A-type lanthanum sesquioxide, Ir_La, in the growth that favours it most, with chemical potentials relative to the elements of 0 eV for Ir and -6.75 eV for La by r2SCAN with HSE06 band edges (remark: an unsure finite-size correction; not checked against measurements) → formation energy with Fermi level at valence band top (charge -4) 15.84 eV
Al7BN8 in Cm, Pd on B's site, an ordered alloy, in the growth that favours it most, with chemical potentials relative to the elements of -0.13 eV for Pd and -1.72 eV for B by r2SCAN with HSE06 band edges (remark: the host itself is unstable; the chemical potentials are unsure; not converged with the cell's size; the defect may not keep this charge in a larger cell; an unsure finite-size correction; not checked against measurements) → formation energy with Fermi level at valence band top (charge +3) 1.35 eV
PbZrO3 in Pbam, As on O's site, on the 4e site with 2 Zr + 2 Pb neighbours at a mean 2.33 Å, in the growth that favours it most, with chemical potentials relative to the elements of -0.07 eV for As and -2.35 eV for O by r2SCAN with HSE06 band edges (remark: not checked against measurements) → formation energy with Fermi level at valence band top (charge -1) 6.71 eV
cubic ordered In₀.₂₅Al₀.₇₅P in P4̄3m, Mn_In, an ordered alloy, in the growth that favours it most, with chemical potentials relative to the elements of -0.71 eV for Mn and -0.25 eV for In by r2SCAN with HSE06 band edges (remark: the defect may not keep this charge in a larger cell; not checked against measurements) → formation energy with Fermi level at valence band top (charge -2) 5.15 eV
Zn4SeS3 in P-43m, Ge on Se's site, an ordered alloy, in the growth that favours it most, with chemical potentials relative to the elements of 0 eV for Ge and -1.7 eV for Se by r2SCAN with HSE06 band edges (remark: not checked against measurements) → formation energy with Fermi level at valence band top (charge +3) 0.90 eV, formation energy with Fermi level at valence band top (charge +2) 1.18 eV, formation energy with Fermi level at valence band top (charge +1) 1.47 eV, formation energy with Fermi level at valence band top (charge 0) 2.50 eV, formation energy with Fermi level at valence band top (charge -1) 4.21 eV, formation energy with Fermi level at valence band top (charge -2) 6.64 eV
sphalerite (zinc monosulfide), Siᵢ, in the growth that favours it most, with chemical potentials relative to the elements of 0 eV for Si by r2SCAN with HSE06 band edges (remark: a lower state may be missing; the guest may have taken a host atom's site; not checked against measurements) → formation energy with Fermi level at valence band top (charge +2) 1.13 eV, formation energy with Fermi level in mid gap 4.51 eV
monoclinic Al₃YN₄ in Cm, Li_Al, an ordered alloy, on the 2a site with 4 N neighbours at a mean 1.95 Å, in the growth that favours it most, with chemical potentials relative to the elements of -0.56 eV for Li and -2.23 eV for Al by r2SCAN with HSE06 band edges (remark: the host itself is unstable; the chemical potentials are unsure; not checked against measurements) → formation energy with Fermi level at valence band top (charge 0) 2.30 eV, formation energy with Fermi level at valence band top (charge -1) 4.08 eV, formation energy with Fermi level at valence band top (charge -2) 5.72 eV, formation energy with Fermi level in mid gap 2.01 eV